DFT results

With DFT (PBE), we obtain for a neutral Li interstitial defect in willemite-II Si3N4 (cell size N_atoms = 28) a calculated widest gap near the Fermi level of 2.635 eV and a calculated gap between filled and empty levels of 0.000 eV. In the lab, undoped Si3N4 (amorphous) shows a band gap of 5.0 eV (approximate value). Calculations on NiPdIr2SiGe3 (Pm) with DFT (PBEsol) yield a mean distance from Si to its 8 nearest neighbours of 2.567 Å and a mean distance from Ge to its 8 nearest neighbours of 2.604 Å.